| Compound | System | Theory | Remark | Result |
|---|---|---|---|---|
| gas-phase reaction CH3CHCHC(CH3)O → CH3CHCHCO + CH3 | - | optB88-vdW//PBE0-D3(BJ) | - | reaction enthalpy at 298 K 330.1 kJ/mol |
| gas-phase reaction CH2CHNCH2 → CH2CH + CH2N | - | optB88-vdW//PBE0-D3(BJ) | not checked against measurements | reaction enthalpy at 298 K 359.7 kJ/mol |
| gas-phase formation of RhH(CO)2 and Al(CH3)2Cl from RhCl(CO)2 and AlH(CH3)2 via ligand exchange | - | PBE0-D3(BJ)//ωB97X-D3(BJ) | not checked against measurements | reaction enthalpy at 298 K -86.4 kJ/mol |
| gas-phase reaction RhF3 → RhF2 + F | - | PBE0-D3(BJ) | not checked against measurements | reaction enthalpy at 298 K 245.6 kJ/mol; reaction entropy at 298 K and 1 bar 113 J/(mol K) |
| gas-phase reaction CH3CH(CH3)NCHCHO → CH3C(CH3)NCHCHO + H | - | r²SCAN-D4//PBE0-D3(BJ) | not checked against measurements | reaction enthalpy at 298 K 289.4 kJ/mol |
| gas-phase reaction NbO(OtBu)3 → NbO(OH)(OtBu)2 + Me2C=CH2 | - | ωB97M-V//PBE0-D3(BJ) | not checked against measurements | reaction enthalpy at 298 K 75.6 kJ/mol; Gibbs energy of reaction at 298 K and 1 bar 17 kJ/mol; Gibbs energy of reaction at 500 K and 1 bar -25 kJ/mol; Gibbs energy of reaction at 700 K and 1 bar -67 kJ/mol |
| gas-phase reaction HfCpCl3 + SiH3NHSiH3 → Hf(N(SiH3)2)Cl3 + CpH | second reactant: a molecular model of an imide bridge; surface modeled: silicon nitride | r²SCAN-D4//ωB97X-D3(BJ) | not checked against measurements | reaction enthalpy at 298 K 68.8 kJ/mol |
| gas-phase abstraction pathway from Al(CH3)2Cl + CH3 to Al(CH2)(CH3)Cl + CH4 | - | r²SCAN-D4//ωB97X-D3(BJ) | - | reaction enthalpy at 298 K -23.0 kJ/mol |
| the gas-phase reaction CoBr2 + H2 → CoHBr + HBr | - | ωB97M-V//PBE0-D3(BJ) in PySCF | not checked against measurements | reaction enthalpy at 298 K 152.5 kJ/mol |
| homogeneous gas reaction MoO2I2 + BH3 → MoH(O)(BH2O)I2 (addition route) | - | ωB97M-V//ωB97X-D3(BJ) | not checked against measurements | reaction enthalpy at 298 K -113.3 kJ/mol; Gibbs energy of reaction at 100 °C and 1 bar -64.4 kJ/mol; Gibbs energy of reaction at 200 °C and 1 bar -50.6 kJ/mol; Gibbs energy of reaction at 300 °C and 1 bar -36.8 kJ/mol; Gibbs energy of reaction at 400 °C and 1 bar -23.1 kJ/mol |
| gas-phase abstraction pathway from NbCl5 + CH3 to NbCl4 + CH3Cl | - | PBE0-D3(BJ)//ωB97X-D3(BJ) | the same calculation in ωB97M-V missed its lab check on transition metals' reaction enthalpies | reaction enthalpy at 298 K -69.6 kJ/mol |
| gas-phase ligand exchange Pt(MeCp)(CH3)3 + AlI3 → Pt(MeCp)(CH3)2I + Al(CH3)I2 | - | PW6B95-D3(BJ)//ωB97X-D3(BJ) | not checked against measurements | reaction enthalpy at 298 K 11.2 kJ/mol |
| gas-phase reaction of Rh(CH2CHCH2)(CO)2 with HCl giving the oxidative-addition product RhH(CH2CHCH2)Cl(CO)2 | - | CCSD(T)//ωB97X-D3(BJ) | the same calculation in ωB97M-V missed its lab check on transition metals' reaction enthalpies; the path may end in a higher isomer of the product | reaction enthalpy at 298 K -23.9 kJ/mol |
| the gas-phase reaction Al(MeCp) → Al + MeCp | - | r²SCAN-D4//PBE0-D3(BJ) | not checked against measurements | reaction enthalpy at 298 K 372.4 kJ/mol |
| gas-phase reaction HCl + cyclo[OSiH2OSiH2] → HOSiH2OSiH2Cl | second reactant: a molecular model of a siloxane ring of two Si; surface modeled: silica | PBE0-D3(BJ)//ωB97X-D3(BJ) | not checked against measurements | reaction enthalpy at 298 K -123.6 kJ/mol |
| gas-phase reaction Ir(EtCp)(cod) + H2O → Ir(OH)(cod) + EtCpH | cod: 1,5-cyclooctadiene | CCSD(T)//PBE0-D3(BJ) | not checked against measurements | reaction enthalpy at 298 K 217.6 kJ/mol |